formula, system, method, remark, smallest bond length d(O–Hf) [Å], max. O-Hf bond distance [Å], oxygen–titanium bond distance to the adsorbate [Å]
clean m-HfO2(-111), "surface O atom (bonded to 2 Hf, and to Ti of the adsorbate; 0.2 Å above the adsorbate-free surface's top heavy atom) beside reacted TiI4 (split into I3Ti (on Hf and O) and I (on Hf)), adsorbate coverage of 0.76 per nm²", r2SCAN+rVV10, other products may be lower, 2.22, 2.24, 1.76